| Formula | Case | Theory | Remark | Thermochemical onset at 0 K [eV] |
|---|---|---|---|---|
| gas-phase ion-pair formation e⁻ + RhCp(py) → Rh(py)⁺ (rearranged) + Cp⁻ + e⁻ | py: pyridine | r²SCAN-D4//ωB97X-D3(BJ) | not checked against measurements | 8.42 |
| gas-phase dissociative ionization e⁻ + Ga(OEt) → Ga + OEt⁺ (rearranged) + 2 e⁻ | - | B2GP-PLYP-D3(BJ)//ωB97X-D3(BJ) | not checked against measurements | 10.43 |
| the gas-phase dissociative electron attachment e⁻ + PhPO3H2 → C6H6O2P⁻ (SMILES O=[P](O)c1ccccc1) + OH | parent molecule: phenylphosphonic acid | ωB97M-V//ωB97X-D3(BJ) | not checked against measurements | 2.91 |
| the gas-phase dissociative ionization e⁻ + SiH3(OMe) → SiH2(OMe) + H⁺ + 2 e⁻ | - | B2GP-PLYP-D3(BJ)//ωB97X-D3(BJ) | not checked against measurements | 17.42 |